First-principles data

Al1 Cu1 Si1 (P63/mmc), start: PBEsol / G0W0@PBEsol / lifetime of electrons at 2 eV by G0W0 from PBEsol: 9.2 fs / inelastic mean free path of electrons at 2 eV by G0W0 from PBEsol: 10.0 nm / lifetime of holes at 2 eV by G0W0 from PBEsol: 11.7 fs / inelastic mean free path of holes at 2 eV by G0W0 from PBEsol: 9.6 nm / inelastic mean free path of electrons at 5 eV by G0W0 from PBEsol: 2.9 nm
(110) Ag1 Mg1 Pd2 surface (I4/mmm) / r2SCAN meta-GGA / surface energy: 1.41 J/m²
Ga1 In2 Ni2 O8 Sn1 (Cm) / r2SCAN meta-GGA / energy of formation: -1.56 eV per atom
Al4 Ir2 O9 (P-3c1) / HSE06 hybrid DFT / calculated band gap: 3.75 eV
2H-tungsten disulfide (P63/mmc), temperature: 300 / Boltzmann equation in r²SCAN+rVV10 / mean width of the phonons, as a share of their frequency, at 300 K by the Boltzmann equation in r2SCAN: 0.13 % / share of the lattice thermal conductivity that is tunnelling between modes at 300 K by the Boltzmann equation in r2SCAN: 0.02 %
P4 Pd1 Si3 (I-42m) / r²SCAN+rVV10 / net moment: 0.00 μB per atom
Al1 Ca1 N3 Ti1 (Cc), temperature: 300 / HSE06 hybrid DFT / lattice thermal conductivity in its best direction at 300 K by the Boltzmann equation in HSE06: 18.26 W/(m K) / mean lattice thermal conductivity with one isotope of each element at 300 K by the Boltzmann equation in HSE06: 16.47 W/(m K) / share of the heat-carrying phonons' scattering that is by four-phonon collisions at 300 K by the Boltzmann equation in HSE06: 3.4 % / free path beyond which half of the heat is carried at 300 K by the Boltzmann equation in HSE06: 91.6 nm / lattice thermal conductivity along a at 300 K by the Boltzmann equation in HSE06: 15.41 W/(m K) / lattice thermal conductivity along b at 300 K by the Boltzmann equation in HSE06: 15.41 W/(m K)
rhombohedral barium bismuthate / r2SCAN meta-GGA / density: 7.90 g/cm³ / energy above competing phases: -20 meV/atom / cohesive energy: 4.56 eV/atom [experimental value: BaBiO3 (orthorhombic): density = 7.88 g/cm³]